DFT results

Q: What does GFN1-xTB (tight binding) give for TiO2(B) (remark: doubtful)?
A: The me* is 2.45 m0.
Measurements on TiO2 (anatase, I41/amd) find an electron mass of 1 m_e (single crystal).

Q: What does DFT (PBEsol) give for YGaAl2N4 (Cm) (on the lattice of InGaAl2N4)?
A: The mean distance to the closest neighbouring atom is 1.914 Å and the average distance from the Y site to its 4 nearest neighbors is 2.134 Å.

Task: estimate the DFT (PBE) result for trigonal PbSiC2 (P3m1) (-0.5% (10-10) biaxial strain).
Answer: atomic volume 14.2 Å³/atom

Q: What does LDA+U give for MnPS3 (C2/m) (+0.75% uniaxial strain along [010])?
A: The net magnetization is 0.00 μB per atom.

Task: estimate the r2SCAN meta-GGA result for a freestanding sheet of KI (at the lattice parameters of TlI).
Answer: CBM depth below vacuum 1.16 eV

Q: What does DFT (PBEsol) give for AuAgMg2 (P4/mmm)?
A: The atomic volume is 17.4 Å³/atom.

Q: What does r2SCAN meta-GGA give for monoclinic VAg3O4 (-2.25% (001) biaxial strain)?
A: The lowest zone-center optical phonon frequency (negative if imaginary) is 42.08 cm-1, the mean electronic dielectric constant ε∞ is 5.865 and the static refractive index n(0) averaged over directions is 2.422.

Q: What does LDA (VWN) give for monoclinic Sn2Ge2SeTe3 (Cm) ([001] axis strained uniaxially by +1.5%) (remark: doubtful: the gap is so narrow that the bands may be crossed or inverted)?
A: The calculated electronic band gap is 0.14 eV.